* copper aluminum ditelluride (space group I-42d), -3% biaxial strain in the (100) plane: MACE-MPA-0+D3(BJ) (machine-learned potential) wavenumber of the lowest-lying optical phonon at the Brillouin zone centre (negative if imaginary) 48.14 1/cm
* ordered Sc0.4In0.4Al0.2N (space group C2/m): PET-OMat-S (machine-learned potential) G_VRH 110.6 GPa, VRH-averaged elastic modulus E 274.4 GPa, Hill-averaged Poisson ratio 0.241, polycrystalline longitudinal elastic wave velocity vl 7.358 km s⁻¹, shear sound speed (polycrystalline) 4.299 km s⁻¹, θD from the mean sound velocity 627.7 K
* Al2Ga5P3Sb4 (space group R3m), +3% biaxial strain in the (0001) plane: r2SCAN meta-GGA lattice parameter along the a axis 4.266 Å, unit cell dimension c 70.15 Å, mass density 4.427 g/cm^3, average nearest-neighbor distance 2.507 Å, shortest center-to-vertex distance in the Ga coordination polyhedron 2.376 Å, longest Ga–neighbour distance in the first coordination sphere 2.656 Å
* Co3CuPt2 (space group P2/m): r2SCAN meta-GGA (remark: without LO-TO splitting) ω_max(Γ) 267 1/cm
* Ca2FeN2 (space group C2/m): DFT (PBEsol) (remark: not the ground state) magnetic moment 0.39 μ_B/atom
* ordered GeS0.4Se0.4Te0.2 (space group R3m): r2SCAN meta-GGA (remark: doubtful: it relaxed to a cell whose proportions differ from the given one's by over 8%) average electron effective mass 0.26 m0
* Heusler Co2MnSb, at 6 GPa: DFT (PBEsol) average volume per atom 12.6 Å^3/atom
* BN4PSi (space group R3), +4.5% biaxial strain in the (10-10) plane: r2SCAN+D4 εs 6.6
* ordered YIn1.5Ga1.5As4 (space group P3m1): DFT (PBEsol) wavenumber of the lowest-lying optical phonon at the Brillouin zone centre (negative if imaginary) -26.25 1/cm
* S5TeZr3 (space group P3m1): DFT-LDA formation energy -1.55 eV atom⁻¹
* GaB3As2BiSb (space group Cm): r2SCAN meta-GGA average B-site bond length (4 nearest neighbors) 2.266 Å
* C2GeSi2 (space group R-3m): HSE06 hybrid DFT (remark: doubtful: it includes the strain energy of another functional's geometry) formation energy 0.94 eV atom⁻¹
* F6PbTi (space group Fm-3m), +1.5% uniaxial strain along [001]: HISS calculated direct band gap 6.082 eV
* ordered Rb0.5Na0.5AgSe (space group P-3m1): PET-MAD-S 1.6 (machine-learned potential) bulk modulus 30 GPa
* CaP4Sr2Zn2 (space group C2/m): PBEsol+D3(BJ) (remark: doubtful: it includes the strain energy of another functional's geometry) mixing energy relative to Sr3Zn2P4 and Ca3Zn2P4 in the C2/m structure -10.82 meV atom⁻¹
* MnRu2Ta (space group P4/mmm): DFT (PBEsol) wavenumber of the lowest-lying optical phonon at the Brillouin zone centre (negative if imaginary) 122.2 1/cm